First-principles data

compound & space group & system & functional & result \\
\hline
monoclinic Cu$_{3}$In$_{2}$GaTe$_{6}$ & C2, monoclinic & - & r²SCAN & r2SCAN Boltzmann-transport lattice thermal conductivity κ$_{l}$ along the best-conducting direction at room temperature 6.91 W/(m·K) \\
CdZn3S4 & P-43m & - & r²SCAN & r2SCAN Boltzmann-transport lattice thermal conductivity κ$_{l}$ along the best-conducting direction at room temperature 14.98 W/(m·K); r2SCAN gain in phonon thermal conductivity at room temperature with all elements monoisotopic 5.1 % \\
ZnBeTe2 & P-4m2 & - & r²SCAN & r2SCAN Boltzmann-transport lattice thermal conductivity κ$_{l}$ along the best-conducting direction at room temperature 21.32 W/(m·K) \\
Cu2HgSiSeS3 & Cm & - & r²SCAN & r2SCAN Boltzmann-transport lattice thermal conductivity κ$_{l}$ along the best-conducting direction at room temperature 1.60 W/(m·K) \\
tetragonal MgHgGe$_{2}$P$_{4}$ & I$\bar{4}$, tetragonal & - & r2SCAN+rVV10 & r2SCAN Boltzmann-transport lattice thermal conductivity κ$_{l}$ along the best-conducting direction at room temperature 6.15 W/(m·K) \\
orthorhombic strontium yttrium oxide & Cmcm, orthorhombic & - & r²SCAN & r2SCAN Boltzmann-transport lattice thermal conductivity κ$_{l}$ along the best-conducting direction at room temperature 11.31 W/(m·K) \\
monoclinic AgCuCdSiSe$_{4}$ & Pc, monoclinic & temperature: 300 & r²SCAN & r2SCAN Boltzmann-transport lattice thermal conductivity κ$_{l}$ along the best-conducting direction at room temperature 1.15 W/(m·K); average lattice thermal conductivity κ$_{L}$ at room temperature without isotope scattering (Boltzmann transport equation, r2SCAN) 1.07 W/(m·K); 4-phonon to total scattering rate ratio for heat-carrying modes (phonon BTE, r2SCAN, 300 K) 22.1 %; Λ at κ$_{cum}$/κ$_{L}$ = 0.5 (r2SCAN phonon BTE, 300 K) 78.9 nm; lattice thermal conductivity κ$_{a}$ at room temperature from r2SCAN BTE calculations 1.09 W/(m·K); lattice thermal conductivity along the b axis at room temperature (BTE, r2SCAN) 0.96 W/(m·K) \\
rhombohedral ZnInAsTe & R3m, rhombohedral & - & r²SCAN & r2SCAN Boltzmann-transport lattice thermal conductivity κ$_{l}$ along the best-conducting direction at room temperature 12.63 W/(m·K) \\
Sm3GaO6 & Cmc21 & - & r²SCAN & r2SCAN Boltzmann-transport lattice thermal conductivity κ$_{l}$ along the best-conducting direction at room temperature 6.23 W/(m·K) \\
rhombohedral thallium bismuth telluride & R$\bar{3}$m, rhombohedral & - & r²SCAN & r2SCAN Boltzmann-transport lattice thermal conductivity κ$_{l}$ along the best-conducting direction at room temperature 0.92 W/(m·K) \\
Cu2GaAlS4 & I-4 & - & r²SCAN & r2SCAN Boltzmann-transport lattice thermal conductivity κ$_{l}$ along the best-conducting direction at room temperature 8.31 W/(m·K); r2SCAN gain in phonon thermal conductivity at room temperature with all elements monoisotopic 0.39 % \\
DyAlO3 & Pnma & - & r²SCAN & r2SCAN Boltzmann-transport lattice thermal conductivity κ$_{l}$ along the best-conducting direction at room temperature 12.34 W/(m·K) \\
Zn4Te3S & R3m & - & r²SCAN & r2SCAN Boltzmann-transport lattice thermal conductivity κ$_{l}$ along the best-conducting direction at room temperature 6.51 W/(m·K) \\
tetragonal Mg$_{2}$Zn$_{3}$SeS$_{4}$ & I$\bar{4}$m2, tetragonal & - & r2SCAN+rVV10 & r2SCAN Boltzmann-transport lattice thermal conductivity κ$_{l}$ along the best-conducting direction at room temperature 15.51 W/(m·K) \\
orthorhombic potassium trisulfide & Cmc2$_{1}$, orthorhombic & - & r²SCAN & r2SCAN Boltzmann-transport lattice thermal conductivity κ$_{l}$ along the best-conducting direction at room temperature 1.00 W/(m·K) \\
orthorhombic CsSbTeO$_{6}$ & Imma, orthorhombic & - & r²SCAN & r2SCAN Boltzmann-transport lattice thermal conductivity κ$_{l}$ along the best-conducting direction at room temperature 6.56 W/(m·K) \\
orthorhombic K$_{2}$SiN$_{2}$ & Ibam, orthorhombic & - & r²SCAN & r2SCAN Boltzmann-transport lattice thermal conductivity κ$_{l}$ along the best-conducting direction at room temperature 18.26 W/(m·K) \\
monoclinic Bi$_{2}$AlSe$_{4}$Br & C2/m, monoclinic & - & r2SCAN+rVV10 & r2SCAN Boltzmann-transport lattice thermal conductivity κ$_{l}$ along the best-conducting direction at room temperature 2.23 W/(m·K) \\
orthorhombic CsLuCdTe$_{3}$ & Cmcm, orthorhombic & - & r2SCAN+rVV10 & r2SCAN Boltzmann-transport lattice thermal conductivity κ$_{l}$ along the best-conducting direction at room temperature 1.66 W/(m·K) \\
monoclinic MgPtAu$_{2}$O$_{4}$ & P2/m, monoclinic & - & r²SCAN & r2SCAN Boltzmann-transport lattice thermal conductivity κ$_{l}$ along the best-conducting direction at room temperature 32.63 W/(m·K) \\
Zn2SnGeN4 & Pmn21 & - & r²SCAN & r2SCAN Boltzmann-transport lattice thermal conductivity κ$_{l}$ along the best-conducting direction at room temperature 47.48 W/(m·K) \\
tetragonal AgMg$_{2}$InTe$_{4}$ & I$\bar{4}$2m, tetragonal & - & r²SCAN & r2SCAN Boltzmann-transport lattice thermal conductivity κ$_{l}$ along the best-conducting direction at room temperature 2.86 W/(m·K); r2SCAN gain in phonon thermal conductivity at room temperature with all elements monoisotopic 1.3 % \\
monoclinic MgSnAsP & Cc, monoclinic & temperature: 300 & r²SCAN & r2SCAN Boltzmann-transport lattice thermal conductivity κ$_{l}$ along the best-conducting direction at room temperature 16.14 W/(m·K); average lattice thermal conductivity κ$_{L}$ at room temperature without isotope scattering (Boltzmann transport equation, r2SCAN) 14.50 W/(m·K); 4-phonon to total scattering rate ratio for heat-carrying modes (phonon BTE, r2SCAN, 300 K) 8.6 %; Λ at κ$_{cum}$/κ$_{L}$ = 0.5 (r2SCAN phonon BTE, 300 K) 221.5 nm; lattice thermal conductivity κ$_{a}$ at room temperature from r2SCAN BTE calculations 13.00 W/(m·K); lattice thermal conductivity along the b axis at room temperature (BTE, r2SCAN) 13.05 W/(m·K) \\
orthorhombic SrMgH$_{4}$ & Cmc2$_{1}$, orthorhombic & - & r²SCAN & r2SCAN Boltzmann-transport lattice thermal conductivity κ$_{l}$ along the best-conducting direction at room temperature 5.32 W/(m·K) \\